{"formula": "O-covered Ir(111) (0.25 ML, fcc sites, 2×2)", "case": "surface Ir atom (bonded to 9 Ir, and to F of the adsorbate; 1.3 Å below the adsorbate-free surface's top heavy atom) beside intact adsorbed BF3, adsorbed at a surface density of 0.98 × 10¹⁴ per cm²", "xc": "r2SCAN+rVV10", "remark": "a bond of the surface opens", "shortest Ir–Ir bond [Å]": 2.66, "largest bonded Ir–Ir distance [Å]": 2.74, "r(Ir_surf–F_ads) [Å]": 2.13}